compound, theory, result
gamma-tritin tetranitride, r²SCAN+rVV10, energy of formation -0.02 eV per atom
"Si: silicon with 1 In and 2 Si added, in charge state +2, structure 4b2a61", PBEsol, energy from the start -0.04 eV